DFT results

Within r²SCAN, Co at the coherent Rh(111)/Ru(0001) interface (lowest-energy site, 1 solute per 0.75 nm², 1:1 coincidence of surface cells, 0° rotation, Ru strained -0.6% and -0.6%) (remark: an idealized interface, with no sites tried inside the Ru) is found to have a closest Co-Rh separation at the solute atom of 2.66 Å, a Bader charge of the Co solute of 0.48 e, an atomic magnetic moment of the Co solute, Hirshfeld partitioning of 2.11 μB and a Voronoi volume of the Co solute of 13.5 Å3.